First-principles data

According to r²SCAN, cubic Ba2ZnRhO6 in No. 225 has a 5p orbital population per Ba atom (occupied states) of 5.9, a VBM-referenced center of mass of the occupied Ba 5p partial DOS of -10.30 eV, a 3d orbital population per Zn atom (occupied states) of 9.9, a VBM-referenced center of mass of the occupied Zn 3d partial DOS of -4.92 eV, a 4d orbital population per Rh atom (occupied states) of 6.5 and a VBM-referenced center of mass of the occupied Rh 4d partial DOS of -4.66 eV.